Computed values

formula	symmetry	method	result
TlP2	P21/c	r²SCAN shifted to the HSE06 gap + spin-orbit coupling	calculated absorption edge offset above Eg 0.37 eV; lowest photon energy with direct absorption coefficient α_dir ≥ 10 μm⁻¹ 1.70 eV; optical absorption coefficient for vertical transitions at a wavelength of 589 nm 24 per μm; maximum theoretical PV efficiency for a 0.5-micrometer-thick absorber (direct absorption only) 11.7 %
Ag6NiCl12	R-3	r²SCAN+U+rVV10	average Bader volume of Ag 18.1 Å^3; average Bader volume of Ni 10.0 Å^3; average Bader volume of Cl 25.3 Å^3